Simulation summary

compound & symmetry & case & experiment & theory & result \\
\hline
L21 Co$_2$MnGa & - & - & ordered moment = 3 μB (L21, for Mn) & HSE12s & electronic density of states near the Fermi level (within about 0.2 eV) 0.233 states/eV per atom; spin polarization near the Fermi level -2.79 %; maximum site-projected spin moment 4.295 μB \\
Rb1 Zn5 & P6/mmm & - & - & DFT-HSE06 & electronic density of states near the Fermi level (within about 0.2 eV) 0.354 states/eV per atom \\
C2 Mo1 Si1 & R3m & - & - & r2SCAN-L & electronic density of states near the Fermi level (within about 0.2 eV) 0.385 states/eV per atom; mean magnitude of the group velocity on the Fermi surface 3.014 10⁵ m/s \\
La1 Mg3 & P6$_3$/mmc & - & - & mBEEF & electronic density of states near the Fermi level (within about 0.2 eV) 0.935 states/eV per atom \\
Ge1 Mo1 P1 & P4/nmm & - & - & DFT-r2SCAN & electronic density of states near the Fermi level (within about 0.2 eV) 0.741 states/eV per atom \\
Au1 In3 Pd2 & P$\bar{3}$m1 & - & - & HSE12s & electronic density of states near the Fermi level (within about 0.2 eV) 0.219 states/eV per atom \\
Hf1 Pb1 Se3 Te1 & P3m1 & (0001) in-plane biaxial strain of +2.4% & - & rVV10 & electronic density of states near the Fermi level (within about 0.2 eV) 0.322 states/eV per atom; energy difference ΔE with respect to the unstrained lattice 8.265 meV/atom; avg. in-plane stress (+ = tension) 1.871 GPa \\
fcc Pd & - & (110) in-plane biaxial strain of +0.8% & - & DFT-HSE06 & electronic density of states near the Fermi level (within about 0.2 eV) 1.515 states/eV per atom; mean magnitude of the group velocity on the Fermi surface 3.741 10⁵ m/s; energy difference ΔE with respect to the unstrained lattice 0.940 meV/atom; avg. in-plane stress (+ = tension) 1.305 GPa \\
Sb1 Sc2 Se1 & R3m & - & - & mBEEF & electronic density of states near the Fermi level (within about 0.2 eV) 0.651 states/eV per atom; mean magnitude of the group velocity on the Fermi surface 2.958 10⁵ m/s \\
Ag1 Al3 Cu1 Ir1 & P2/m & lattice fixed to that of RuIrCuAl$_3$ & - & DFT-PBEsol & electronic density of states near the Fermi level (within about 0.2 eV) 0.349 states/eV per atom; polarization-averaged intraband plasma energy 6.145 eV; mean ρ$_0$ × λ over crystal directions 11.39 10⁻¹⁶ Ω m² \\
Al1 Ge2 In1 La1 & P3m1 & - & - & WC & electronic density of states near the Fermi level (within about 0.2 eV) 0.395 states/eV per atom \\
Rh1 W4 & I4/m & - & - & r2SCAN+SOC & electronic density of states near the Fermi level (within about 0.2 eV) 0.989 states/eV per atom \\